Calculated properties

- Cu2InAlO4 in C2/m, (010) surface, 6.1 Å film: RPBE electron affinity (EA) 3.96 eV
- MoTe4Br, two-dimensional structure: DFT-LDA electron affinity (EA) 4.34 eV